We ran PBEsol on an Al-for-Zn substitution (Al_Zn) (site 1 of 3) in monoclinic ordered Mg0.25Zn0.75S (#8) (1 of 12 replaced) and found that its substitution energy is 1.05 eV. When B substituting for Al (site 3 of 3) in Ga5Al3N6P2 (Cm) (1 in 6) is calculated with PET-OMat-S (machine-learned potential), the substitution energy is 2.38 eV. When a Pd-for-Pt substitution (Pd_Pt) (site 1 of 4) in tetragonal Mg2ZrPt9 intermetallic (#123) (1 of 18 replaced) is calculated with TM (remark: doubtful: it includes the strain energy of another functional's geometry), the substitution energy is 0.24 eV. We ran HSE06 on an Al-for-Ga substitution (Al_Ga) in orthorhombic LaZn5Ga2 intermetallic (#71) (1 of 8 replaced) and found that its substitution energy is 0.28 eV. We ran vdW-DF-C09 on a Ti-for-In substitution (Ti_In) in triclinic ordered CuIn0.5Al0.5SSe (#1) (1 of 4 replaced) (remark: doubtful: it includes the strain energy of another functional's geometry) and found that its substitution energy is -0.85 eV. We ran MACE-MPA-0 (machine-learned potential) on a Ge-for-In substitution (Ge_In) in monoclinic ordered In0.4Al0.6P (#5) (1 of 6 replaced) and found that its substitution energy is 0.96 eV. When a Hf-for-Nb substitution (Hf_Nb) (site 2 of 4) in trigonal Nb4MoCN4 (#156) (1 of 16 replaced) is calculated with r2SCAN (remark: doubtful), the substitution energy is -0.21 eV. We ran vdW-DF-cx on an As-for-N substitution (As_N) (2-fold site) in orthorhombic calcium nitride (CaN6) (#70) (1 of 36 replaced) (remark: doubtful: it includes the strain energy of another functional's geometry) and found that its substitution energy is 3.29 eV.